Simulation summary

quartz-type GeO2, defect pair of F on the O site and the O vacancy (F_{O}–V_{O}), defect charge 0, electron spin 1/2, point symmetry ~C1 | DD-PBE0 on HSE06 geometries (remark: this charge is never the stable one) | total spin population on the F atoms 0.01 electrons | total spin population on the Ge atoms 0.62 electrons | total spin population on the O atoms 0.37 electrons
cubic Y2O3 in Ia-3, F on O's site next to Zr on Y's site, charge +1, spin 1/2, on the Y site with 6 O at a mean 2.28 Å, about C1 symmetry | DD-PBE0 on HSE06 geometries | total spin population on the F atoms 0.02 electrons | total spin population on the O atoms 0.32 electrons | total spin population on the Y atoms 0.19 electrons | total spin population on the Zr atoms 0.47 electrons
beta-Ga2O3, defect pair of F on the O site and Mg on the Ga site (F_{O}–Mg_{Ga}), defect charge +1, electron spin 1/2, O site with 3 O–Ga bonds averaging 1.91 Å and Ga site with 6 Ga–O bonds averaging 2.00 Å, symmetry approx. C1 | r2SCAN on HSE06 geometries | total spin population on the F atoms 0.00 electrons | total spin population on the Ga atoms -0.02 electrons | total spin population on the Mg atoms 0.00 electrons | total spin population on the O atoms 1.02 electrons
monoclinic ZrO2 in No. 14, defect pair of Ge on the Zr site and F in an interstitial position (Ge_{Zr}–F_{i}), defect charge 0, electron spin 1/2, point symmetry ~C1 | DD-PBE0 on HSE06 geometries (remark: a lower, rearranged state exists) | total spin population on the F atoms 0.00 electrons | total spin population on the Ge atoms 0.00 electrons | total spin population on the O atoms 1.04 electrons | total spin population on the Zr atoms -0.04 electrons
MgO in Fm-3m, F on O's site next to F on O's site, charge +1, spin 1/2, about D2h symmetry | PBEsol on HSE06 geometries (remark: this charge is never the stable one) | total spin population on the F atoms 0.15 electrons | total spin population on the Mg atoms 0.54 electrons | total spin population on the O atoms 0.32 electrons
bixbyite In2O3 in Ia-3, Zr on In's site next to interstitial F, charge +1, spin 1/2, on the In site with 6 O at a mean 2.19 Å, about C1 symmetry | r2SCAN on HSE06 geometries (remark: a lower, rearranged state exists) | total spin population on the F atoms 0.08 electrons | total spin population on the In atoms -0.01 electrons | total spin population on the O atoms 0.95 electrons | total spin population on the Zr atoms -0.01 electrons
zircon-type ZrSiO4, defect pair of F on the O site and Y on the Zr site (F_{O}–Y_{Zr}), defect charge +1, electron spin 1/2, point symmetry ~C1 | hybrid DFT (HSE06) | total spin population on the F atoms 0.00 electrons | total spin population on the O atoms 1.03 electrons | total spin population on the Si atoms -0.01 electrons | total spin population on the Y atoms 0.00 electrons | total spin population on the Zr atoms -0.02 electrons
monoclinic HfO2 in P21/c, F on O's site next to S on O's site, charge 0, spin 1/2, on the O site with 3 Hf at a mean 2.08 Å and the O site with 3 Hf at a mean 2.08 Å, about C1 symmetry | DD-PBE0 on HSE06 geometries (remark: this charge is never the stable one) | total spin population on the F atoms 0.05 electrons | total spin population on the Hf atoms 0.65 electrons | total spin population on the O atoms 0.28 electrons | total spin population on the S atoms 0.02 electrons
orthorhombic Si2N2O in No. 36, defect pair of F on the O site and P on the Si site (F_{O}–P_{Si}), defect charge -1, electron spin 1/2, point symmetry ~C1 | r2SCAN on HSE06 geometries (remark: this charge is never the stable one) | total spin population on the F atoms 0.00 electrons | total spin population on the N atoms 0.27 electrons | total spin population on the O atoms 0.09 electrons | total spin population on the P atoms 0.43 electrons | total spin population on the Si atoms 0.21 electrons
anatase TiO2 in I41/amd, F on O's site next to N on O's site, charge +1, spin 1/2, about Cs symmetry | PBEsol on HSE06 geometries (remark: this charge is never the stable one) | total spin population on the F atoms 0.00 electrons | total spin population on the N atoms 0.74 electrons | total spin population on the O atoms 0.27 electrons | total spin population on the Ti atoms -0.02 electrons